Compound, Space group, Case, Theory, Remark, Volumetric strain at a tensile strain of 10% [%], Volumetric strain at a tensile strain of 12.5% [%], Volumetric strain at a tensile strain of 15% [%], Volumetric strain at a tensile strain of 17.5% [%], Volumetric strain at a tensile strain of 20% [%], Volumetric strain at a tensile strain of 22.5% [%]
PtAl₂ intermetallic, "Fm3̄m, no. 225", "CaF2 structure, [100] tensile test at a constant negative hydrostatic pressure of magnitude 2 GPa, other stresses relaxed, stress and strain zeroed at that pressure", r²SCAN, past the first instability in r2SCAN, 2.1, 2.5, 3.0, 3.5, 4.0, 4.7